When a N_O-H_i pair in m-ZrO2 (charge -1, spin 1/2, on the O site with 3 Zr at a mean 2.09 Å, about C1 symmetry, nucleus: Zr with 7 O at 2.03 to 2.30 Å, 3.97 Å from the atom with the most spin) is calculated with PBEsol on HSE06 geometries (remark: hardly checked against measurements for such a metal; this charge is never the stable one; the orbital term is left out, and may be large; the isotropic part lacks core polarization), the Zr-91 spin-dipolar hyperfine constant A_dip (A∥ = A_iso + 2A_dip) is 1.26 MHz.